We ran N12 on Ca2Zn2Bi3 (P-1) and found that its D(E) averaged from about 0.4 eV below to about 0.4 eV above EF is 0.225 states/eV per atom.